Relaxed structures from a DFT study of a Si vacancy near the interface of ZrO2/SiO2 on Si(001)

They can include metastable forms and reference structures, such as a clean host or a free molecule. Learned potentials proposed many of the starting structures, and made any amorphous part.

A periodic cell (H8O260Si243Zr66), relaxed in HSE06:
577
Lattice="10.8885 10.8885 0 -10.8885 10.8885 0 1.0815 -0.3679 38.1182" pbc="T T T"
O -7.924 8.264 0.022
O -8.029 13.606 0.192
O 2.87 13.578 0.188
O -2.587 18.99 0.247
O -2.55 8.101 0.255
Si -1.406 9.251 0.314
Si -6.849 14.726 0.322
Si 4.029 14.721 0.317
Si -1.442 20.139 0.311
Si 2.017 7.038 0.408
Si 1.6 12.592 0.448
Si 1.968 17.923 0.419
Si 1.603 1.717 0.453
Si -3.647 6.945 0.549
Si -6.801 9.366 0.471
Si 4.11 9.373 0.485
Si -3.7 17.847 0.538
Si -3.386 12.678 0.617
Si 7.508 12.674 0.615
Si -1.699 3.559 0.671
Si -1.72 14.459 0.669
Si 0.265 8.129 1.604
Si 0.197 19.013 1.62
Si -8.064 10.931 1.67
Si -2.408 10.89 1.744
Si 2.83 10.922 1.679
Si -5.222 13.661 1.714
Si 5.676 13.665 1.697
Si 3.012 16.333 1.741
Si 3.034 5.447 1.76
Si -5.252 8.155 1.765
Si 5.627 8.172 1.809
Si 8.467 10.887 1.765
Si 0.115 2.747 1.903
Si -2.52 5.377 1.882
Si 0.102 13.635 1.877
Si -2.604 16.264 1.859
Si -9.376 9.515 3.034
Si -6.612 12.246 3.029
Si 4.262 12.272 3.02
Si 1.582 4.138 3.123
Si -6.554 6.778 3.15
Si -1.016 6.767 3.103
Si -3.842 9.527 3.062
Si 1.541 9.505 3.069
Si 7.008 9.565 3.11
Si 1.533 15.053 3.089
Si -1.186 17.688 3.099
Si -1.106 1.276 3.227
Si -3.952 4.102 3.194
Si 4.335 6.784 3.192
Si -1.108 12.168 3.216
Si -3.985 14.996 3.225
Si -2.456 8.141 4.404
Si -7.991 8.164 4.408
Si -5.254 10.86 4.397
Si 5.624 10.931 4.435
Si -7.966 13.593 4.436
Si 2.913 13.653 4.394
Si -2.521 2.712 4.469
Si 8.273 8.149 4.521
Si 2.931 8.172 4.483
Si -10.66 10.799 4.531
Si 0.255 10.832 4.526
Si -2.551 13.575 4.465
Si 0.175 16.368 4.476
Si 5.607 5.449 4.627
Si -5.243 5.46 4.563
Si 0.347 5.479 4.589
Si -1.121 4.082 5.813
Si -3.817 6.818 5.828
Si -1.104 9.449 5.826
Si -6.607 9.504 5.78
Si 9.694 9.481 5.846
Si 4.252 9.596 5.827
Si -9.295 12.211 5.817
Si -3.875 12.163 5.78
Si 1.563 12.317 5.79
Si 6.981 12.273 5.809
Si -1.218 14.998 5.805
Si 4.243 14.978 5.827
Si 1.541 17.721 5.805
Si -6.617 14.898 5.884
Si 1.79 6.777 6.019
Si 6.831 6.868 6.035
Si -2.495 10.826 7.135
Si 8.333 10.892 7.142
Si -5.226 13.497 7.135
Si 0.227 2.696 7.157
Si -2.47 5.444 7.19
Si 0.281 8.13 7.207
Si -5.225 8.163 7.158
Si -7.95 10.853 7.182
Si 2.914 10.996 7.157
Si 0.167 13.644 7.154
Si 5.637 13.64 7.166
Si -2.584 16.334 7.21
Si 2.892 16.359 7.158
Si 0.169 19.019 7.195
Si 3.232 5.37 7.497
Si 5.336 8.274 7.461
Si -1.181 1.351 8.506
Si 1.601 4.043 8.536
Si -3.878 4.093 8.521
Si -6.602 6.796 8.512
Si -3.852 9.508 8.521
Si 1.613 9.57 8.492
Si 6.968 9.587 8.544
Si -6.582 12.201 8.545
Si -1.182 12.235 8.482
Si 4.305 12.304 8.548
Si -3.95 14.903 8.493
Si 1.531 15.014 8.511
Si 1.545 20.38 8.521
Si -1.103 6.791 8.558
Si -1.202 17.681 8.562
Si 5.302 5.337 9.564
Si 3.264 8.253 9.555
Si 11.008 10.812 9.844
Si 0.182 10.874 9.841
Si -2.511 2.737 9.878
Si 2.91 2.661 9.885
Si -5.239 5.446 9.885
Si 0.281 5.434 9.886
Si 8.269 8.148 9.879
Si -7.955 8.154 9.881
Si -2.499 8.151 9.892
Si -5.198 10.859 9.89
Si 5.717 11.001 9.917
Si -2.572 13.56 9.868
Si 2.936 13.7 9.858
Si 0.169 16.327 9.907
Si 6.739 6.749 11.021
Si 1.796 6.848 11.023
Si 1.513 1.286 11.115
Si 1.543 12.292 11.085
Si 4.281 4.026 11.24
Si -1.156 4.101 11.214
Si -3.885 6.804 11.239
Si -6.543 9.494 11.223
Si 4.375 9.573 11.167
Si -1.254 14.959 11.194
Si 1.559 17.693 11.24
Si -1.152 9.519 11.259
Si 9.641 9.493 11.27
Si -3.864 12.196 11.3
Si 7.054 12.302 11.325
Si 4.308 15.006 11.295
Si -7.945 10.913 12.435
Si 2.951 10.981 12.385
Si 0.142 13.553 12.449
Si 0.17 2.627 12.455
Si 0.333 8.146 12.466
Si -2.715 16.332 12.456
Si -2.525 5.458 12.587
Si 2.983 5.502 12.553
Si 5.641 8.153 12.585
Si -5.225 13.574 12.646
Si 2.951 16.405 12.636
Si 0.173 19.039 12.584
Si -5.202 8.157 12.654
Si -2.541 10.814 12.706
Si 8.317 10.843 12.707
Si 5.675 13.638 12.684
Si 1.542 4.044 13.684
Si 1.67 9.599 13.721
Si 1.506 14.933 13.728
Si -9.252 9.557 13.78
Si -1.281 17.669 13.834
Si -1.088 6.826 13.88
Si -6.63 12.176 13.929
Si -1.118 12.202 13.937
Si 4.271 12.2 13.92
Si -3.863 4.125 14.043
Si 4.234 6.906 14.035
Si 9.772 12.193 13.951
Si -3.925 14.993 14.008
Si -6.629 6.908 14.08
Si 6.983 9.442 14.115
Si -3.878 9.464 14.163
Si -0.045 16.073 15.009
Si 2.622 2.522 15.066
Si 0.059 5.173 15.053
Si 2.609 13.4 15.075
Si 0.556 0.177 15.179
Si -2.162 2.963 15.208
Si -7.617 8.76 15.245
Si 3.27 8.768 15.202
Si -5.794 10.387 15.237
Si 5.089 10.382 15.2
Si 0.554 11.061 15.153
Si -2.205 13.844 15.184
Si -5.001 5.769 15.334
Si 5.823 5.751 15.324
Si -2.595 7.848 15.454
Si 8.214 7.818 15.454
O 1.549 1.405 15.581
O 1.563 12.263 15.598
O -1.041 4.085 15.656
O -3.76 6.747 15.739
O -1.098 14.969 15.654
O 7.034 6.745 15.775
H 0.679 16.794 16.081
H 0.838 5.788 16.15
O 3.03 3.315 16.424
O 3.042 14.2 16.421
O -2.753 13.092 16.527
O 0.318 10.241 16.555
H -5.517 10.821 16.636
H 5.398 10.792 16.6
O 8.178 13.1 16.552
O 0.335 21.158 16.597
O 5.114 5.384 16.745
O 2.499 8.666 16.679
O 2.506 19.55 16.724
O 5.176 16.321 16.76
O -1.977 18.962 16.932
O -1.941 8.091 16.952
Si 1.301 9.379 17.534
Si 1.294 20.258 17.564
O 6.473 14.435 17.949
Si 2.577 3.377 17.974
O -0.822 5.942 18.033
Si -3.026 13.614 18.035
Si 7.869 13.625 18.049
Si 2.581 14.296 17.968
O -4.413 14.44 17.954
O -0.866 16.821 18.032
O 1.068 3.996 18.114
O 1.068 14.917 18.081
Si 5.308 4.645 18.16
Si -1.076 7.53 18.219
O 0.36 8.273 18.242
Si 5.327 15.551 18.162
Si -1.109 18.411 18.205
O 0.33 19.144 18.225
O -1.665 3.514 18.518
O -1.656 14.374 18.491
O -8.255 12.784 18.592
O 2.636 12.831 18.619
O 3.825 15.123 18.63
O 3.822 4.19 18.651
Si -0.38 4.518 18.683
O -8.926 10.255 18.741
O 1.982 10.294 18.682
Si -0.39 15.401 18.664
O -3.395 12.406 19.019
O 7.495 12.418 19.03
O 5.915 5.572 19.343
O -4.949 5.57 19.354
Si 2.052 11.663 19.548
Si -8.838 11.649 19.564
O -1.868 18.677 19.645
O -1.844 7.782 19.656
O 0.545 12.128 19.944
O 0.55 1.249 19.959
O -4.251 10.122 20.044
O 6.637 10.128 20.046
O -0.181 15.613 20.244
O -0.175 4.742 20.261
Si -3.362 11.468 20.321
Si 7.527 11.472 20.326
O -1.779 11.147 20.542
O 9.11 11.151 20.544
Si -4.516 5.208 20.874
O -7.956 11.496 20.906
O 2.927 11.489 20.893
Si -4.522 16.099 20.859
Si -0.504 1.032 21.139
Si -0.503 11.918 21.131
O -3.073 15.453 21.132
O -3.07 4.565 21.157
Si -1.685 8.012 21.261
Si -1.689 18.902 21.25
Zr -4.914 8.83 21.364
Zr 5.974 8.832 21.362
O -5.608 15.067 21.513
O 5.281 15.062 21.514
O -4.539 6.676 21.577
O 6.352 6.678 21.565
O -0.514 8.963 21.663
O -3.835 12.135 21.707
O 7.055 12.138 21.712
O -0.511 19.844 21.65
O 3.256 5.781 21.765
O 3.258 16.669 21.764
Zr -1.168 4.482 21.883
O -0.858 13.309 21.95
Zr -1.173 15.369 21.87
O -0.857 2.422 21.959
O -6.753 8.254 21.975
O 4.136 8.254 21.969
O -1.57 6.606 22.115
O -3.036 8.588 22.062
O 7.853 8.591 22.06
O -1.575 17.492 22.099
O 2.855 3.174 22.242
O 2.854 14.061 22.232
Si 3.896 4.389 22.283
O 1.549 7.699 22.259
Si 3.896 15.276 22.281
O 1.548 18.583 22.259
O 0.153 0.29 22.425
O 0.163 11.183 22.417
Si 3.019 7.204 22.477
Si 3.019 18.089 22.478
O -5.502 10.295 22.663
O 5.386 10.296 22.661
Zr -7.753 11.939 22.825
Zr 3.134 11.94 22.811
O 0.393 4.814 23.234
Zr 0.69 9.242 23.211
O 0.39 15.699 23.224
Zr 0.687 20.126 23.207
Zr -3.31 6.652 23.399
O -8.306 9.98 23.367
O 2.587 9.984 23.365
Zr -3.31 17.542 23.391
Zr -4.309 11.771 23.609
Zr 6.577 11.771 23.611
O -6.014 12.837 23.675
O 4.869 12.834 23.671
O 1.602 1.834 23.814
O 1.605 12.723 23.812
O 3.859 4.612 23.936
O -4.42 5.041 23.943
O 3.858 15.496 23.934
O -4.419 15.931 23.94
O -2.034 4.897 24.017
Zr -0.455 12.45 24.045
O -2.036 15.785 24.007
Zr -0.456 1.559 24.054
O 3.348 7.227 24.142
O -5.004 7.634 24.143
O 5.886 7.635 24.137
O -2.476 12.908 24.092
O 8.412 12.907 24.098
O 3.346 18.111 24.143
Zr -6.452 9.223 24.234
Zr 4.437 9.226 24.235
Zr 1.851 14.735 24.248
Zr 1.853 3.846 24.253
Zr -0.466 6.044 24.829
O 0.572 7.853 24.78
O -0.246 10.645 24.849
Zr -0.467 16.931 24.822
O 0.57 18.74 24.778
O -2.169 7.461 24.87
O 10.642 10.641 24.853
O -2.169 18.347 24.863
O -4.656 10.181 24.988
O 6.234 10.181 24.987
Zr 5.036 5.953 25.103
Zr -3.376 14.531 25.142
Zr 7.511 14.531 25.145
Zr 5.033 16.839 25.105
O -7.176 11.214 25.2
O 3.714 11.212 25.204
O 0.116 3.085 25.359
O 0.114 13.974 25.353
O 1.375 16.386 25.549
O 1.377 5.499 25.555
O -4.311 12.596 25.621
O 6.573 12.597 25.621
Zr -6.351 13.095 25.826
Zr 4.532 13.095 25.823
O 2.715 3.034 25.993
O 2.711 13.925 25.991
Zr 2.141 7.327 26.139
O -7.18 8.774 26.139
O 3.71 8.775 26.141
O -5.296 14.921 26.055
O 5.589 14.92 26.058
Zr 2.138 18.214 26.139
O -4.189 6.29 26.457
O 6.701 6.291 26.456
O 3.754 6.041 26.637
O -2.278 9.781 26.631
O 8.607 9.78 26.631
O 3.751 16.929 26.639
O -1.106 6.019 26.707
O -1.106 16.909 26.701
Zr -2.583 7.598 26.885
Zr 8.307 7.597 26.88
Zr -0.361 10.441 26.918
Zr 10.526 10.437 26.92
Zr -4.074 10.668 26.868
Zr 6.814 10.67 26.868
O 1.48 0.797 27.01
O -2.898 3.765 27.045
O 1.288 9.144 27.014
Zr -7.854 10.475 27.041
Zr 3.035 10.476 27.043
O 1.481 11.688 27.01
O -2.896 14.653 27.041
O 1.289 20.03 27.014
O -0.948 1.477 27.176
O -0.947 12.368 27.174
Zr 0.943 2.74 27.263
Zr 0.943 13.631 27.259
O -6.169 11.793 27.468
O 4.717 11.799 27.469
O -4.386 8.853 27.706
O 6.497 8.855 27.703
Zr -4.383 4.928 28.024
Zr -4.382 15.815 28.021
O -0.906 7.955 28.14
O -0.904 18.846 28.134
O 1.897 6.883 28.192
O 1.89 17.766 28.191
O -0.493 3.941 28.333
O -3.62 12.044 28.305
O 7.267 12.045 28.306
O -0.493 14.832 28.331
O 2.258 3.772 28.454
Zr -1.993 13.394 28.549
O 2.258 14.659 28.455
Zr 3.364 5.482 28.641
Zr 8.895 13.393 28.55
O -5.966 14.569 28.602
O 4.92 14.575 28.606
Zr 3.362 16.369 28.643
O -2.855 6.197 28.678
O -2.852 17.085 28.674
Zr -0.923 5.891 28.884
Zr -0.92 16.782 28.879
O -5.68 6.409 28.989
O 5.211 6.408 28.987
O -8.084 9.69 29.027
O 2.802 9.694 29.028
O -0.26 10.349 29.019
O 10.63 10.348 29.022
Zr 0.836 8.532 29.134
Zr 0.839 19.421 29.134
Zr -5.278 12.779 29.355
Zr 5.609 12.782 29.356
O 0.894 1.892 29.539
Zr 5.788 8.342 29.548
O 0.888 12.783 29.54
Zr -5.098 8.341 29.553
O -3.583 14.361 29.566
O 7.306 14.361 29.569
O -5.475 10.504 29.816
O 5.413 10.508 29.814
O -7.155 12.408 30.042
O 3.732 12.412 30.043
O 0.163 6.97 30.265
O 0.159 17.862 30.265
Zr 2.35 2.975 30.364
O -1.649 12.747 30.437
O 9.244 12.75 30.438
Zr 2.344 13.864 30.366
O 2.878 5.116 30.523
O 2.87 16.005 30.525
O -3.498 8.232 30.568
O 7.39 8.235 30.56
Zr -7.271 10.369 30.686
Zr 3.618 10.373 30.684
Zr -0.001 11.383 30.757
Zr 10.89 11.384 30.758
O -1.328 4.638 30.945
O -1.328 15.522 30.948
O 0.922 9.376 31.05
O -6.436 8.499 31.084
O 4.45 8.502 31.079
O 0.929 20.265 31.05
O -5.03 13.387 31.427
O 5.857 13.392 31.427
Zr -2.962 14.142 31.577
Zr 7.927 14.144 31.58
O 1.955 0.877 31.786
O 1.952 11.767 31.781
O 1.079 3.698 31.858
O 1.076 14.585 31.867
Si -3.167 8.429 32.136
Si 7.719 8.429 32.128
O 3.536 3.41 32.227
Si -0.29 4.505 32.163
O 3.535 14.302 32.23
Si -0.293 15.394 32.169
O -3.793 4.94 32.301
Zr 0.284 7.9 32.338
O -3.801 15.829 32.282
Zr 0.281 18.791 32.337
O 2.434 7.228 32.444
O -1.701 7.881 32.39
O 2.434 18.115 32.447
O -1.705 18.768 32.383
O -3.418 9.973 32.52
O 7.467 9.971 32.516
O -1.001 10.989 32.466
O 9.885 10.986 32.462
Zr 2.538 5.198 32.648
Si -6.048 13.498 32.697
Si 4.839 13.498 32.697
Zr 2.533 16.086 32.651
O 0.361 5.837 32.787
O -3.049 12.617 32.825
O 7.836 12.614 32.821
O 0.359 16.729 32.786
O -7.681 9.856 32.885
O 3.203 9.858 32.882
O -4.346 7.602 32.968
O 6.536 7.601 32.956
Si 8.42 11.149 33.12
Si -2.466 11.151 33.124
O -6.633 12.025 33.07
O 4.251 12.025 33.067
O 4.758 5.967 33.162
Zr -6.806 7.977 33.171
Zr 4.082 7.98 33.165
Si -8.141 11.381 33.172
Si 2.742 11.383 33.168
O 4.766 16.856 33.179
O -1.073 3.602 33.294
Si -4.479 5.957 33.318
Si 6.402 5.955 33.3
O -1.076 14.501 33.306
O -5.456 14.198 34.047
O 5.433 14.193 34.049
O 0.302 8.714 34.148
O 0.288 19.611 34.145
O 1.935 0.791 34.501
O 1.924 11.687 34.492
O 2.448 5.228 34.607
O 2.438 16.121 34.61
O -3.675 5.851 34.735
O -2.608 10.974 34.748
O 8.279 10.973 34.743
O -3.685 16.733 34.716
Si -0.872 3.44 34.946
O 3.429 7.63 35.017
Si -0.879 14.336 34.957
O 3.419 18.522 35.023
O 0.644 2.88 35.312
O 0.639 13.775 35.323
O 3.5 2.523 35.546
O -1.225 4.909 35.505
O -1.613 7.459 35.479
O -2.072 13.399 35.472
O 3.497 13.409 35.543
O 8.819 13.4 35.465
O -1.247 15.801 35.523
O -1.632 18.351 35.466
Si 2.46 6.466 35.645
Si -0.121 8.134 35.586
Si -5.766 13.676 35.576
Si 5.121 13.672 35.576
Si 2.443 17.362 35.645
Si -0.142 19.029 35.581
Si 1.973 1.938 35.656
Si -2.377 6.049 35.704
O -4.669 12.461 35.71
O 6.224 12.464 35.719
Si 1.968 12.828 35.653
Si -2.401 16.945 35.698
Si -3.058 12.142 35.768
Si 7.835 12.142 35.767
O 0.956 6.986 35.937
O 0.938 17.882 35.929
O -0.061 9.202 36.837
O -5.444 14.664 36.837
O 5.433 14.667 36.834
O -0.091 20.094 36.837
O 1.891 1.237 37.115
O 2.886 5.899 37.108
O 1.892 12.114 37.107
O 2.855 16.795 37.112
O -2.977 5.959 37.21
O -3.034 16.882 37.192
O -2.74 11.692 37.276
O 8.17 11.687 37.27
H -5.093 9.563 37.365
H 5.853 9.583 37.403
H -0.148 3.618 37.457
H -0.178 14.531 37.455
O 4.11 7.88 38.11
